Simulation summary

Within SOGGA11, a neutral Pd-on-Pt antisite (Pd<sub>Pt</sub>) in La<sub>4</sub>PtPd<sub>3</sub> intermetallic (space group Pmm2, no. 25) (32-atom cell) is found to have a mean density of states in a window of roughly ±0.4 eV centred on E<sub>F</sub> of 0.775 states/eV per atom.